Q: What does DFT-r2SCAN give for CuPO3 (space group C2/m, no. 12)?
A: The electron effective mass is 0.76 m_e.

Task: estimate the r2SCAN+rVV10 result for Ba5P2OSe (space group Cmc21, no. 36).
Answer: electron effective mass 0.38 m_e

Task: estimate the r2SCAN+U result for AuCrO4 (space group P21/m).
Answer: electron effective mass 0.62 m_e

Q: What does r2SCAN+rVV10 give for PbO (space group Cmcm, no. 63)?
A: The electron effective mass is 0.42 m_e.

Q: What does DFT-r2SCAN give for KNdS2O8 (space group P21/c, no. 14)?
A: The electron effective mass is 15.00 m_e.

Task: estimate the r2SCAN+rVV10 result for Cs3SbO3 (space group P213, no. 198).
Answer: electron effective mass 2.30 m_e

Q: What does DFT-r2SCAN give for Rh4La4O11 (space group Pm, no. 6)?
A: The electron effective mass is 0.28 m_e.

Q: What does r2SCAN+rVV10 give for C28H24N6NiO4S4 (space group P-1, no. 2)?
A: The electron effective mass is 7.30 m_e.

Q: What does r2SCAN+U give for U3O7F (space group Amm2, no. 38)?
A: The electron effective mass is 6.90 m_e.

Task: estimate the r2SCAN+U result for Fe4O3F5 (space group Imm2).
Answer: electron effective mass 23.00 m_e

Q: What does r2SCAN+rVV10 give for HfRa2Se2S2 (space group I4/mmm, no. 139)?
A: The electron effective mass is 0.30 m_e.

Q: What does DFT-r2SCAN give for lautarite CaI2O6?
A: The electron effective mass is 2.90 m_e.